K4Mg3H10 (I4/mmm) by r²SCAN -> calculated band gap 3.73 eV
ordered ScOI0.5Br0.5 (C2/m) by r2SCAN+SOC -> valence spin splitting 0.00 meV, valence spin splitting coefficient α 0.00 eV Å, conduction spin splitting 0.00 meV, conduction spin splitting coefficient α 0.00 eV Å
TiRhPdCu (F-43m) by r²SCAN -> states at the Fermi level per eV per atom of its element (Ti 3d) 0.74, states at the Fermi level per eV per atom of its element (Rh 4d) 0.26, states at the Fermi level per eV per atom of its element (Pd 4d) 0.12, states at the Fermi level per eV per atom of its element (Cu 3d) 0.057
Tl2MnPuCl8 (P-1) by r2SCAN+U -> mean Bader charge (Tl) 0.80 e, mean Bader charge (Mn) 1.46 e, mean Bader charge (Pu) 2.29 e, mean Bader charge (Cl) -0.67 e
Ir5CuZn6 (Cmmm) by r²SCAN -> permittivity at 633 nm (ε1) -4.3, permittivity at 633 nm (ε2) 16
SrHgI2 (R-3m) by r2SCAN+rVV10 shifted to the HSE06 gap -> refractive index at 589 nm (across c) 2.03, refractive index at 589 nm (along c) 2.07
C11H16Cl2N2OPdS (P-1) by r2SCAN+rVV10 -> mean Bader basin volume (Cl) 31.4 Å³
ScCu12 (I4/mmm) by r²SCAN -> bulk modulus 145 GPa
C10H8N2O7P2Sn3 (P-1) by r2SCAN+rVV10 -> mean Bader basin volume (N) 14.1 Å³, mean Bader basin volume (H) 6.8 Å³, mean Bader basin volume (Sn) 25.4 Å³, mean Bader basin volume (C) 10.9 Å³, mean Bader basin volume (P) 3.3 Å³, mean Bader basin volume (O) 16.2 Å³
Ti3GeO (Cmcm) by r²SCAN -> reflectance (450 nm) 48 %, reflectance (550 nm) 55 %, reflectance (633 nm) 55 %, reflectance (650 nm) 56 %
MnPd7Te2 (I4/mmm) by r²SCAN -> magnetic moment 0.48 μB/atom
CaAg3In2 (C2/m) by r²SCAN -> states at the Fermi level per eV per atom of its element (Ca 3d) 0.39, states at the Fermi level per eV per atom of its element (Ag 4d) 0.048, states at the Fermi level per eV per atom of its element (In 5s) 0.060, states at the Fermi level per eV per atom of its element (In 5p) 0.55